Simulation summary

r2SCAN meta-GGA predicts that the basal 30° Shockley partial in SiC (P63mc) (4H polytype, Burgers vector 1/3⟨1-100⟩, line along ⟨11-20⟩, glide plane (0001), core structure: shuffle set, without the glide set's core column, dipole array with cores 17 Å apart) (remark: not checked against measurements; the cell has little or no gap, so it may not be converged) has a mean core energy of the C and Si cores for a core radius of one Burgers vector of 1.274 eV/Å and a total energy per unit length of dislocation line, E_core + Eel + ESF, C/Si core average of 1.884 eV/Å.
r2SCAN on r2SCAN+rVV10 geometries predicts that a Si atom (bonded to 3 C and Cl) of intact adsorbed SiMe3Cl on bare β-Si3N4(0001) (coverage 0.67 per nm²) (remark: the surface is metastable, as it has a lower form; at best metastable, as a reacted form is lower) has a Bader charge on Si in the ground state of 2.76 e, a Si Bader charge (core-hole state, incl. hole charge) of 1.74 e and a Bader electrons gained by the adsorbate upon core-hole creation (overestimates the charge transfer) of 0.20.
PBE0-D3(BJ)//ωB97X-D3(BJ) gives the gas-phase dissociation RuCpMe(CO) → RuCpMe + CO (remark: not checked against measurements) a bond dissociation energy at 0 K of 2.08 eV.
optB88-vdW on rev-vdW-DF2 geometries gives an ordered monolayer of the amine C10H6F17N (R-NH2 → RNH2*, R = 1H,1H,2H,2H-perfluorodecyl) on unmodified copper (111) (coverage 2.6 molecules nm⁻², 1 per surface cell) (remark: not checked against measurements) a monolayer formation energy per molecule from the uncoated substrate and the vapor (negative values favorable) of -1.78 eV.
one-shot HSE06 on r2SCAN+rVV10 orbitals and geometries gives a freestanding (110)-oriented tetragonal ZrO2 (P42/nmc) thin film with a thickness of 6 cation layers (3.6 × 3.6 × 5.2 Å cell setting, 1×2 lateral supercell, adsorbate-free, no symmetry breaking allowed) (remark: not checked against measurements; keeps its phase only while its symmetry is held) a surface energy per unit area (mean of both faces) of 1.66 J/m^2 and an energy above the bulk monoclinic (P21/c) polymorph of 552.5 meV per cation.
optB88-vdW//r2SCAN+rVV10 gives the reaction [C4H4S]* + Ru(tmm)(CO)3 → [C4H4S]Ru(tmm)(CO)2* + CO (Ru(tmm)(CO)3 = tricarbonyl(trimethylenemethane)ruthenium) at a full inhibitor layer of thiophene (bound by thiophene → C4H4S*; 2.5 per nm²) on bare Ru(0001) slab (surface cell area 1.57 nm²) (remark: not checked against measurements; an unconfirmed saddle) a TS energy relative to separated reactants of -0.08 eV and a transition-state energy relative to the adsorbed state of 0.82 eV.
rev-vdW-DF2 predicts that a layer of adsorbed COD on the Ir(211) slab (1.09 nm² cell, cod: 1,5-cyclooctadiene) (remark: not checked against measurements) has an E_ads per adsorbate at 0.9 nm⁻² (average, negative = bound) of -3.26 eV, an E_ads per adsorbate at 1.8 nm⁻² (average, negative = bound) of -2.99 eV and an E_ads per adsorbate at 2.7 nm⁻² (average, negative = bound) of -2.42 eV.
B3LYP-D4/C-PCM gives the second transition state in the aqueous cleavage of the Si-Ge bond of SiH2F-GeH3 (a cluster model of SiGe) by HF (3 further explicit waters, etchant at 1 mol/L, associative path; at this point: Si-Ge breaks) a distance between the central Si and the leaving Ge of 2.929 angstrom and a magnitude of the unstable-mode frequency of 105 cm^-1.